Task: estimate the DFT (PBEsol) result for Co3GeNiSi3 in Pm, #6.
Answer: formation energy from the elements -0.54 eV per atom

Task: estimate the rSCAN result for Pb2HfTiS6 in Amm2 (remark: doubtful: it includes the strain energy of another functional's geometry).
Answer: formation energy from the elements -1.13 eV per atom

Q: What does DFT (r2SCAN) give for Ag5In3O4 in Cm, #8 (remark: doubtful: it includes the strain energy of another functional's geometry)?
A: The formation energy from the elements is -0.32 eV per atom.

Task: estimate the SevenNet-0+D3(BJ) (machine-learned potential) result for As2O3 in Pccn, #56 (remark: doubtful: it relaxed to a cell whose proportions differ from the given one's by over 8%).
Answer: formation energy from the elements -1.21 eV per atom
As measured, As2O3 (phase not stated) has a formation enthalpy of -157 kcal/mol (298 K).

Task: estimate the WC result for NbO6PbSr2 in P4/mmm, #123 (remark: doubtful: it includes the strain energy of another functional's geometry).
Answer: formation energy from the elements -2.30 eV per atom

Q: What does DFT (PBEsol) give for Hf2NbO8Zr in P-4m2, #115?
A: The formation energy from the elements is -3.27 eV per atom.

Task: estimate the r2SCAN+D3(BJ) result for AlAs4GaIn2 in P3m1, #156 (remark: doubtful: it includes the strain energy of another functional's geometry).
Answer: formation energy from the elements -0.39 eV per atom

Q: What does DFT (PBEsol) give for orthorhombic Br2Ca?
A: The formation energy from the elements is -2.19 eV per atom.
Experiment gives it a formation enthalpy of -161.3 kcal/mol.

Q: What does rSCAN give for Fe4PbSi3 in R3, #146 (remark: doubtful: it includes the strain energy of another functional's geometry)?
A: The formation energy from the elements is 0.19 eV per atom.

Q: What does DFT (LDA) give for Cr2OSe in P-4m2, #115 (spins ferromagnetic)?
A: The formation energy from the elements is -0.53 eV per atom.

Q: What does DFT (PBE) give for SrCaTa2O6 in I-42m?
A: The formation energy from the elements is -2.80 eV per atom.

Q: What does SCAN give for PtSn3Te8 in P-3m1, #164 (remark: doubtful: it includes the strain energy of another functional's geometry)?
A: The formation energy from the elements is -0.16 eV per atom.